DFT results

According to r2SCAN+rVV10, the reaction C2H5O* + H2O → EtOH + OH* at a full inhibitor layer of ethanol (bound by EtOH + OH* → C2H5O* + H2O; 4.7 per nm²) on amorphous Ta2O5 with 4.7 OH per nm² (1.27 nm² cell) (remark: one patch of a glass that a learned potential made; the slab has a lower form) has a QTAIM charge of the reacting Ta atom at the transition state of 3.02 e and a QTAIM charge of the reacting H atom at the transition state of 0.63 e.

At the r2SCAN+rVV10 level, the reaction butanal → C4H7O* + H* (by C-H scission, with the H going to the surface's N) on bare cubic TaN(100), distorted (1.54 nm² cell) (remark: its electronic state is in doubt; the ideal slab's distortion is peculiar to this cell) shows a QTAIM charge of the reacting Ta atom at the transition state of 1.99 e, a QTAIM charge of the reacting N atom at the transition state of -1.69 e, a QTAIM charge of the reacting C atom at the transition state of -0.36 e and a QTAIM charge of the reacting H atom at the transition state of 0.35 e.